Calculated properties

formula, symmetry, theory, remark, highest zone-center phonon frequency [cm-1]
Mn-Fe-Al compound Mn₂Fe₅Al, I4/mmm, MACE-MPA-0 (machine-learned potential), without LO-TO splitting, 333
Co-Ni-Al compound Co₂Ni₃Al₂, C2/m, PET-OMat-S (machine-learned potential), without LO-TO splitting, 348
Sc6SiTe5, C2/m, SevenNet-0 (machine-learned potential), without LO-TO splitting, 312
Cs-Rb-Tl-Bi compound CsRbTlBi, Imm2, PBEsol, without LO-TO splitting, 93
ZrPtGe (zirconium platinum germanide), P6₃mc, SevenNet-0 (machine-learned potential), without LO-TO splitting, 203
Co-Ni-Cu compound CoNi₃Cu₂, P3m1, PBEsol, without LO-TO splitting, 302
ZrMo₂B₄ (zirconium molybdenum boride), Immm, SevenNet-0 (machine-learned potential), without LO-TO splitting, 615
Co-Pt compound Co₈Pt₃, C2/m, PET-OMat-S (machine-learned potential), without LO-TO splitting, 232
W₃Si₄ (tungsten silicide), I4/mmm, PBEsol, without LO-TO splitting, 439
Y-Ga-Al compound Y₆Ga₂Al, P6̄2m, PBEsol, without LO-TO splitting, 276
LaInAl, P-6m2, PET-OMat-S (machine-learned potential), without LO-TO splitting, 256
Ba₂YO₃F, P4/nmm, BLYP, without LO-TO splitting, 536
CdHgZn2Te4, Cm, PBEsol, without LO-TO splitting, 177
Ni-Al compound Ni₇Al₃, C2/m, PBEsol, without LO-TO splitting, 368
K₂AlF₆ (potassium aluminum fluoride), P3̄m1, PBEsol, without LO-TO splitting, 558
Ru₂NiGeSi₂, P4/mmm, MACE-MPA-0 (machine-learned potential), without LO-TO splitting, 319
Pt-Ga-Sn compound Pt₇Ga₂Sn, I4/mmm, PET-MAD-S 1.6 (machine-learned potential), without LO-TO splitting, 248
W₃S₄Te₂, Cm, rVV10, without LO-TO splitting, 386
Nb-Mn-Ru compound Nb₅Mn₄Ru, P4/mmm, r2SCAN, without LO-TO splitting, 286
Pd-Ag-Cu compound Pd₃AgCu₂, P3̄m1, PET-OMAD-S (machine-learned potential), without LO-TO splitting, 244
Co-Pt-Ni compound Co₂Pt₅Ni₃, C2/m, EAM (force field), without LO-TO splitting, 245
AuNiBi2, P-3m1, PBEsol, without LO-TO splitting, 185
Al₂SiSe, I4̄2d, SevenNet-l3i5 (machine-learned potential), without LO-TO splitting, 422
Sc-Ga-Al compound ScGaAl, Pnma, PET-MAD-S 1.6 (machine-learned potential), without LO-TO splitting, 306